Simulation summary

With r²SCAN, we obtain for Fe60Co24B16 metallic glass (remark: a learned potential made the glass; some cells are partly ordered) a harmonic heat capacity at 500 K of 0.479 J/(g K) and a harmonic heat capacity at 600 K of 0.486 J/(g K).

With r²SCAN+rVV10, we obtain for a-As27Si6Te49S18 (remark: a learned potential made the glass) a harmonic heat capacity at 100 K of 0.196 J/(g K), a harmonic heat capacity at 150 K of 0.227 J/(g K), a harmonic heat capacity at 200 K of 0.244 J/(g K), a harmonic heat capacity at 250 K of 0.253 J/(g K), a harmonic heat capacity at room temperature of 0.260 J/(g K) and a harmonic heat capacity at 400 K of 0.266 J/(g K).

Calculations on amorphous 26.2Ta2O5-46.2ZrO2-15.4Y2O3-12.3Sc2O3 (mol%) with r²SCAN+rVV10 (remark: a learned potential made the glass) yield a harmonic heat capacity at 100 K of 0.158 J/(g K), a harmonic heat capacity at 150 K of 0.241 J/(g K), a harmonic heat capacity at 200 K of 0.305 J/(g K), a harmonic heat capacity at 250 K of 0.352 J/(g K), a harmonic heat capacity at room temperature of 0.387 J/(g K) and a harmonic heat capacity at 400 K of 0.431 J/(g K).

Calculations on a-Sb36Ge19Te28S17 with r²SCAN+rVV10 (remark: a learned potential made the glass) yield a harmonic heat capacity at 500 K of 0.248 J/(g K) and a harmonic heat capacity at 600 K of 0.250 J/(g K).

Calculations on amorphous Fe67B21W12 with r²SCAN (remark: a learned potential made the glass) yield a harmonic heat capacity at 500 K of 0.377 J/(g K) and a harmonic heat capacity at 600 K of 0.383 J/(g K).

With r²SCAN+rVV10, we obtain for amorphous 70.1SiO2-20.1B2O3-9.7P2O5 (mol%) (remark: a learned potential made the glass) a harmonic heat capacity at 100 K of 0.277 J/(g K), a harmonic heat capacity at 150 K of 0.426 J/(g K), a harmonic heat capacity at 200 K of 0.555 J/(g K), a harmonic heat capacity at 250 K of 0.666 J/(g K), a harmonic heat capacity at room temperature of 0.762 J/(g K) and a harmonic heat capacity at 400 K of 0.913 J/(g K).

With r²SCAN+rVV10, we obtain for a-As28Ge8Se59S5 (remark: a learned potential made the glass) a harmonic heat capacity at 500 K of 0.326 J/(g K) and a harmonic heat capacity at 600 K of 0.328 J/(g K).

With r²SCAN+rVV10, we obtain for amorphous 81.7SnO2-18.3Ga2O3 (mol%) (remark: a learned potential made the glass) a harmonic heat capacity at 500 K of 0.473 J/(g K) and a harmonic heat capacity at 600 K of 0.490 J/(g K).

With r²SCAN+rVV10, we obtain for amorphous B43N29C28 at 3.231 g/cm³ (remark: a learned potential made the glass; the glass is under strong stress) a harmonic heat capacity at 100 K of 0.0690 J/(g K), a harmonic heat capacity at 150 K of 0.198 J/(g K), a harmonic heat capacity at 200 K of 0.371 J/(g K), a harmonic heat capacity at 250 K of 0.561 J/(g K), a harmonic heat capacity at room temperature of 0.747 J/(g K) and a harmonic heat capacity at 400 K of 1.07 J/(g K).

With r²SCAN+rVV10, we obtain for amorphous 71.8HfO2-28.2Nb2O5 (mol%) (remark: a learned potential made the glass) a harmonic heat capacity at 100 K of 0.143 J/(g K), a harmonic heat capacity at 150 K of 0.213 J/(g K), a harmonic heat capacity at 200 K of 0.267 J/(g K), a harmonic heat capacity at 250 K of 0.309 J/(g K), a harmonic heat capacity at room temperature of 0.339 J/(g K) and a harmonic heat capacity at 400 K of 0.379 J/(g K).

With r²SCAN, we obtain for Fe69Co15Ta10Zr6 metallic glass (remark: a learned potential made the glass) a harmonic heat capacity at 500 K of 0.340 J/(g K) and a harmonic heat capacity at 600 K of 0.343 J/(g K).

With r²SCAN+rVV10, we obtain for a-Sb56Ge8S36 (remark: a learned potential made the glass) a harmonic heat capacity at 100 K of 0.201 J/(g K), a harmonic heat capacity at 150 K of 0.239 J/(g K), a harmonic heat capacity at 200 K of 0.258 J/(g K), a harmonic heat capacity at 250 K of 0.269 J/(g K), a harmonic heat capacity at room temperature of 0.275 J/(g K) and a harmonic heat capacity at 400 K of 0.282 J/(g K).